At the DFT (PBEsol) level, InAlAsSb (P3m1) shows a modulus of rigidity (Hill average) of 26.35 GPa, a Hill Young's modulus E_H of 68.05 GPa, a single-crystal elastic constant C11 of 92.77 GPa, a single-crystal elastic constant C12 of 39.39 GPa, a single-crystal elastic constant C13 of 28.38 GPa and a single-crystal elastic constant C33 of 111.2 GPa.